At the PBE level, ZrNbF6 in Fm-3m (+1.5% biaxial strain in the (001) plane) shows an average volume per atom of 18.7 Å³ per atom.

At the MACE-MPA-0+D3(BJ) (machine-learned potential) level, Ge₂SiN₄ in No. 122 shows an average volume per atom of 10.9 Å³ per atom.

According to rigid-ion Morse (force field), ZrGeSi₂O₈ in No. 5 (-3% (100) biaxial strain) has an average volume per atom of 15.2 Å³ per atom.

According to LDA, MgNaP in No. 186 has an average volume per atom of 23.5 Å³ per atom.